Computed values

At the HSE06 level, Cs3Pm3PuS8 [R-3m, No. 166] (remark: 4f levels left out) shows a computed band gap of 2.12 eV.
At the r2SCAN level, YPdZn [P-62m, No. 189] shows a computed band gap of 0.00 eV.
At the r2SCAN level, Ca2BiTaO6 [Cmc2_1, No. 36] shows a computed band gap of 3.65 eV.
At the HSE06 level, Fr2NaFeF6 [Fm-3m] shows a computed band gap of 5.33 eV.